First-principles data

Cu6Al19Se32 (copper aluminum selenide) [Cm] by r2SCAN (remark: the magnetic order is undecided) -> maximum local magnetic moment 0.09 μB, J_s 0.01 T, unsigned degree of spin polarisation at E_F 50 %
ordered NaCuMg0.5Zn0.5Te2 [P21/m] by r2SCAN -> net magnetic moment μ 0.00 μ_B/atom
B2Ba2O6Zn [C2/m] by r2SCAN -> formation energy per atom -2.73 eV/atom
Ta2WN5 [C2/m], (20-3) surface by r2SCAN -> work function φ 4.23 eV
La2CuNbO6 (lanthanum copper niobium oxide) [P21/c] by r2SCAN -> formation energy per atom -2.98 eV/atom
Zr26Ni27Sn27 [F-43m] by r2SCAN (remark: the magnetic order is undecided) -> maximum local magnetic moment 0.25 μB, J_s 0.00 T, unsigned degree of spin polarisation at E_F 0.00 %, lowest energy among non-FM spin configurations, referenced to FM -3 meV per magnetic atom
Sr2La2Mg2TaSbO12 [R3], (01-18) surface by r2SCAN -> E_surf 1.38 J m-2
Ba10As2Se7 [P21/c], (10-1) surface by r2SCAN -> E_vac − E_VBM 3.13 eV